Computed values

With optB88-vdW, we obtain for YRuAl$_{11}$ intermetallic (space group C2/m) a density of states within about 0.4 eV of the Fermi level of 0.410 states/eV per atom.

With DFT-HSE06, we obtain for a Li-for-Zn substitution in VZn$_3$Ga$_3$ intermetallic (space group R$\bar{3}$m) (1 out of 12) a density of states within about 0.4 eV of the Fermi level of 0.224 states/eV per atom.

With DFT (LDA), we obtain for the (101) facet of MoIr intermetallic (space group P4/mmm) (8.9 Å thick film) a density of states within about 0.2 eV of the Fermi level of 0.865 states/eV per atom.

With DFT-HSE06, we obtain for the (100) facet of niobium sulfide (Nb$_2$S) (space group C2/m) (20.4 Å thick film) a work function of 3.93 eV.

Calculations on the (110) surface of V5WRu4 (space group P4/mmm) (8.5 Å film) with r2SCAN+SOC yield a work function of 4.76 eV.

Calculations on molybdenum tungsten nickel silicide (MoWNi$_4$Si$_6$) (space group Pm) with DFT-r2SCAN yield a volume of 12.8 Å³ per atom.

Calculations on a neutral missing Ir atom (site 2 of 3) in strontium iridium indium germanide (Sr$_2$Ir$_4$InGe$_3$) (space group P$\bar{4}$m2) (30-atom supercell, referenced to the pure elements) with SevenNet-l3i5 (machine-learned potential) yield a formation energy of 0.95 eV.

With DFT-PBEsol, we obtain for a neutral missing Mo atom in zirconium molybdenum nitride (ZrMo$_2$N$_3$) (space group P6$_3$/mcm) (36-atom supercell) a density of states within about 0.4 eV of the Fermi level of 0.387 states/eV per atom.

With DFT (LDA), we obtain for an As-for-Sb substitution (next to 3 Al and 1 Ga) in gallium aluminum antimonide (GaAl$_3$Sb$_4$) (space group Pmm2) (1 out of 16) (remark: doubtful: it includes the strain energy of another functional's geometry) a substitution energy of -0.39 eV.

With r2SCAN+rVV10, we obtain for a neutral Sb-on-Ni antisite (next to 8 Ni and 4 Sb) in Ni6InSb (space group P4/mmm) (32-atom cell) (remark: doubtful: the average over energy may be far from the value at the Fermi level itself, and can even change the other way) a density of states within about 0.4 eV of the Fermi level of 0.624 states/eV per atom.

Calculations on Ta$_{10}$Nb intermetallic (space group C2/m) with rev-vdW-DF2 yield a theoretical band gap of 0.00 eV.

With DFT-HSE06, we obtain for a neutral Sn interstitial in CuRh2Sn2 (space group Pmma) (30-atom cell) a density of states within about 0.4 eV of the Fermi level of 0.309 states/eV per atom.

With MACE-MPA-0 (machine-learned potential), we obtain for Nb$_3$W$_{13}$ intermetallic (space group Amm2) a shear modulus (Hill average) of 134.1 GPa, a Young's modulus (Hill average) of 355.1 GPa, a highest zone-centre vibration of the computed cell of 263.6 cm⁻¹, a Poisson's ratio (Hill average) of 0.324, a longitudinal speed of sound in a polycrystal of 5.526 km/s and a transverse speed of sound in a polycrystal of 2.818 km/s.

Calculations on In4AlP2Sb3 (space group C2) with PET-MAD-S 1.6 (machine-learned potential) (remark: without LO-TO splitting) yield a highest zone-center phonon of 393 cm⁻¹.

Calculations on a Rb-for-Cs substitution (site 2 of 2) in cesium iron fluoride (CsFeF$_4$) (space group P4/nmm) (1 out of 4) with DFT-PBEsol (remark: not the ground state) yield a substitution energy of 0.08 eV.

With HSE12s, we obtain for the (10$\bar{1}$1) facet of Ir$_3$Cu$_2$ intermetallic (space group R$\bar{3}$m) (9.2 Å thick film) a theoretical band gap of 0.00 eV.

Calculations on the (110) facet of hafnium iron silicide (Hf$_4$FeSi) (space group P4/mcc) (9.0 Å thick film) with DFT-PBEsol yield a surface energy of 2.06 J/m².

With HISS+SOC, we obtain for TlHfS$_2$F (space group P2$_1$/m) a theoretical band gap of 2.58 eV.

With DFT-r2SCAN, we obtain for Co substituting for Ni (next to 4 Fe and 8 Ni) in Fe3Pt2Ni7 (space group P4/mmm) (1 in 28) a density of states within about 0.4 eV of the Fermi level of 0.594 states/eV per atom, a spin polarisation near the Fermi level of -58.01 %, a net spin moment of the cell of 64.2 μB and a largest spin moment on one atom of 3.343 μB.

With MACE-MPA-0 (machine-learned potential), we obtain for RuSn$_5$Pb$_3$ intermetallic (space group P$\bar{6}$2m) a formation energy of 0.02 eV per atom.

With rSCAN, we obtain for the (001) facet of calcium magnesium sulfide (CaMgS$_2$) (space group Cmcm) (10.9 Å thick film) a theoretical band gap of 3.70 eV.

With DFT (LDA), we obtain for PbClI(100) (space group P4/nmm) (11.8 Å thick film) an electron affinity of 4.32 eV.

With HSE12, we obtain for Y4Ag2InGa (space group R-3m) a theoretical band gap of 0.00 eV.

With DFT-r2SCAN, we obtain for the (110) facet of Ti$_5$TaCo$_4$ intermetallic (space group P4/mmm) (8.3 Å thick film) (remark: doubtful) a density of states within about 0.2 eV of the Fermi level of 0.663 states/eV per atom, a spin polarisation near the Fermi level of 16.11 % and a largest spin moment on one atom of 1.357 μB.

Calculations on HfNbAg intermetallic (space group P4/nmm) with PET-OMat-S (machine-learned potential) yield a lowest optical phonon at the zone centre (negative if imaginary) of 64.22 cm⁻¹.

Calculations on a neutral S vacancy (next to 2 In and 1 Sc) in a sheet of ScInS3 (20-atom cell, from the pure elements) with BLYP yield a formation energy of 1.65 eV.

With DFT-r2SCAN, we obtain for the (110) surface of Mg2AuAg (space group Fm-3m) (4.6 Å film) a mean distance to the nearest neighbour of 2.776 Å, a distance between the film's outermost nuclei of 2.514 Å and a shortest distance between two atoms of 2.758 Å.

With DFT-r2SCAN, we obtain for the (010) surface of CuGe2As3 (space group Imm2) (5.9 Å film) a work function of 5.01 eV.

With DFT-r2SCAN, we obtain for a neutral Ta vacancy in Ta2Nb5 (space group C2/m) (28-atom cell) (remark: doubtful: the result may have an error that comes from the set-up or the analysis) a mean outward shift of the defect site's first shell of neighbours of -0.031 Å.

Calculations on a (001)-oriented film of FeRh$_2$Al$_8$ intermetallic (thickness ≈ 11 Å, indices referred to the ordered cell, Ga substituted for the outermost Al) with DFT-r2SCAN yield a density of states within about 0.2 eV of the Fermi level of 0.273 states/eV per atom and a largest spin moment on one atom of 1.637 μB.

Calculations on a Na-for-Mg substitution in MgCN$_2$ (magnesium cyanamide) (space group R$\bar{3}$m) (1 out of 16) with DFT-PBEsol yield a substitution energy of 2.82 eV.

Calculations on neutral antisite Fe on the Li sublattice (site 4 of 4) in lithium niobium iron oxide (Li$_4$NbFe$_3$O$_{12}$) (space group P2) (40-atom supercell) with r2SCAN+rVV10 (remark: not the ground state) yield a net spin moment of the cell of 21 μB and a largest spin moment on one atom of 3.788 μB.